DFT results

r²SCAN molecular dynamics gives one impact of a neutral 25 eV He atom on clean (100)-oriented tungsten surface (incident along the normal, on a line that passes 1.16 Å from W at the top and 1.63 Å from W at the top, slab at 0 K, depths below the host's highest atom, negative above it) (remark: one trajectory, not a mean) a kinetic energy of the projectile at t = 400 fs of 0.44 eV.

r²SCAN molecular dynamics gives one impact of a neutral 25 eV Ar atom on Si(111) bearing one H on each top Si atom, 5.2 per nm² of these then exchanged for F (incident along the normal, aimed at a point 0.1 Å from the highest Si atom, on a line that passes 0.10 Å from H 1.5 Å above the top and 0.10 Å from Si at the top, slab at 0 K, depths below the host's highest atom, negative above it) (remark: one trajectory, not a mean) a kinetic energy of the projectile at t = 1.2 fs of 25.00 eV, a kinetic energy of the projectile at t = 7.1 fs of 24.89 eV, a kinetic energy of the projectile at t = 13 fs of 23.95 eV, a kinetic energy of the projectile at t = 19 fs of 19.60 eV, a kinetic energy of the projectile at t = 22.2 fs of 15.16 eV and a kinetic energy of the projectile at t = 26.6 fs of 11.36 eV.

r²SCAN molecular dynamics predicts that one impact of a neutral 35 eV Ar atom on Si-CH$_{3}$-capped amorphous SiO$_{2}$ with 4.1 groups per nm² (incident along the normal, aimed at a point 0.1 Å from the middle of the widest gap between the top atoms, on a line that passes 1.83 Å from O 1.7 Å below the top and 1.53 Å from O 2.5 Å below the top, slab at 0 K, depths below the host's highest atom, negative above it) (remark: the total energy wasn't well conserved; one trajectory, not a mean; a learned potential made the glass) has a kinetic energy of the projectile at t = 31.8 fs of 23.25 eV, a kinetic energy of the projectile at t = 37.8 fs of 11.67 eV, a kinetic energy of the projectile at t = 135.5 fs of 3.49 eV, a kinetic energy of the projectile at t = 299 fs of 1.73 eV, a kinetic energy of the projectile at t = 456.5 fs of 1.28 eV and a kinetic energy of the projectile at t = 665 fs of 1.05 eV.

r²SCAN molecular dynamics gives one impact of a neutral 15 eV Ar atom on bare amorphous InGaZnO4 (incident along the normal, on a line that passes 0.86 Å from O 2.0 Å below the top and 1.02 Å from Zn 2.0 Å below the top, slab at 0 K, at the moment of the greatest force on the projectile) (remark: the total energy wasn't well conserved; one trajectory, not a mean; a learned potential made the glass) an instantaneous projectile kinetic energy of 2.44 eV.